DFT results

Hg2SeS (P-4m2); DFT (PBEsol); Γ-point frequency of the computational cell's topmost phonon branch 254.1 1/cm; enthalpy of mixing ΔH_mix from the F-43m end members HgSe and HgS 4.963 meV/atom
Ga3AlP3N (Pmm2); DFT (r2SCAN); Γ-point frequency of the computational cell's topmost phonon branch 533.9 1/cm
NaAlHfPbO6 (R3); DFT (PBEsol); Γ-point frequency of the computational cell's topmost phonon branch 714.3 1/cm; enthalpy of mixing ΔH_mix from the R3 end members NaAlPb2O6 and NaAlHf2O6 9.091 meV/atom
Rb3NaLiI5 (Imm2); PET-OMat-S (machine-learned potential); Γ-point frequency of the computational cell's topmost phonon branch 265.6 1/cm; enthalpy of mixing ΔH_mix from the Immm end members Rb3Li2I5 and Rb3Na2I5 5.621 meV/atom
SrZn2AlGe (Fmm2); PET-OMat-S (machine-learned potential); Γ-point frequency of the computational cell's topmost phonon branch 300.2 1/cm
Ru2IrZn6Pd3 (Cmmm); PET-MAD-S 1.6 (machine-learned potential); Γ-point frequency of the computational cell's topmost phonon branch 230.3 1/cm
Sc2ZrZnC (P4/mmm); PET-MAD-S 1.6 (machine-learned potential); Γ-point frequency of the computational cell's topmost phonon branch 563.3 1/cm
AlInGa2P3As (Cm); DFT (r2SCAN); Γ-point frequency of the computational cell's topmost phonon branch 439.1 1/cm; enthalpy of mixing ΔH_mix from the Fmm2 end members In2Ga2P3As and Al2Ga2P3As -1.527 meV/atom
Cs2NaAlBr3F3 (Fmm2); DFT (r2SCAN); Γ-point frequency of the computational cell's topmost phonon branch 773.2 1/cm
Rh2SnPb3 (Pn-3m); DFT (PBEsol); Γ-point frequency of the computational cell's topmost phonon branch 150.6 1/cm
baddeleyite (zirconia); DFT (PBEsol) (remark: doubtful: two programs disagree under PBEsol); Γ-point frequency of the computational cell's topmost phonon branch 736.4 1/cm
Y2TaNbO8 (P2); hybrid DFT (HSE06); Γ-point frequency of the computational cell's topmost phonon branch 826.5 1/cm; enthalpy of mixing ΔH_mix from the P2/c end members YTaO4 and YNbO4 0.325 meV/atom
MgHfIrAl (F-43m); hybrid DFT (HSE06); Γ-point frequency of the computational cell's topmost phonon branch 370.8 1/cm
Ca4BiS2I (I4/mmm); DFT (PBEsol); Γ-point frequency of the computational cell's topmost phonon branch 233.7 1/cm
K3Lu3SeS5 (P31m); hybrid DFT (HSE06); Γ-point frequency of the computational cell's topmost phonon branch 272.5 1/cm; enthalpy of mixing ΔH_mix from the P-3m1 end members KLuSe2 and KLuS2 3.228 meV/atom
InGa2AlSb3As (Amm2); DFT (r2SCAN); Γ-point frequency of the computational cell's topmost phonon branch 335.2 1/cm; enthalpy of mixing ΔH_mix from the Amm2 end members InGa2AlSb4 and InGa2AlAs4 11.79 meV/atom